B migration (outward) at Al3Ti(110) (Al termination), B areal density 1.4 nm⁻², from the energetically preferred site 2.15–5 Å below the surface to that in the top 2.15 Å / r2SCAN+rVV10 + harmonic transition-state theory on rescaled rev-vdW-DF2 geometries and vibrations (remark: not checked against measurements) / log10 of the rate constant in s⁻¹ (200 °C): -1.2 / log10 of the rate constant in s⁻¹ (300 °C): 1.2 / log10 of the rate constant in s⁻¹ (400 °C): 3.0
subsurface F migration toward the (111) surface of Rh, the most weakly bound atom of an adsorbed layer of 5.3 F atoms/nm² (3 per cell), with the others left on the surface, from its most stable site 2.15 to 4.3 Å deep to that on the surface / RPBE + harmonic transition-state theory on rescaled rev-vdW-DF2 geometries and vibrations (remark: not checked against measurements; a host atom moved far off its site; metastable, as a structure with a displaced host atom lies lower; a lower route may have been missed) / log10 of the rate constant in s⁻¹ (200 °C): 2.9 / log10 of the rate constant in s⁻¹ (300 °C): 4.5 / log10 of the rate constant in s⁻¹ (400 °C): 5.6
amorphous ZnSnO3, reaction Zn-O + NH3 → Zn-NH2 + H-O of one molecule with one Zn-O bond, at one 2.09 Å bond picked as typical, with the attacked Zn bonded to 4 O, and the leaving O to 2 Sn and 1 Zn at angles of 95° and 140° to the bond / transition-state theory on r2SCAN+rVV10 (remark: not checked against measurements; a learned potential made the glass; other bonds change too; may be several orders of magnitude too high; the search is unsure in glasses with a metal; no tunnelling or back reaction) / log10 of the rate constant in s⁻¹ (once the molecule is beside the bond, 25 °C): 5.2 / log10 of the rate per bond in s⁻¹ (in equilibrium with the gas at 1 bar, 25 °C): -27.2
H out-diffusion at the Co/Si-terminated CoSi2(110) surface, the least strongly bound of 9.9 H/nm² adsorbed atoms (8 per cell), the others staying on the surface, from its preferred site 2.15 to 4.3 Å below the surface up to its preferred site in the top 2.15 Å, without quantum tunnelling / RPBE + harmonic transition-state theory on rescaled rev-vdW-DF2 geometries and vibrations (remark: not checked against measurements) / log10 of the rate constant in s⁻¹ (200 °C): 11.2 / log10 of the rate constant in s⁻¹ (300 °C): 11.5 / log10 of the rate constant in s⁻¹ (400 °C): 11.8